{"formula": "Ca2MnAs2", "sg": "No. 36", "case": "calculated at 300 K", "xc": "r2SCAN meta-GGA", "κ_L along a in a single 100 nm grain [W m-1 K-1]": 2.8, "κ_L along b in a single 100 nm grain [W m-1 K-1]": 1.5, "single-grain lattice thermal conductivity κ_l (c axis, 100 nm grain) [W m-1 K-1]": 2.2}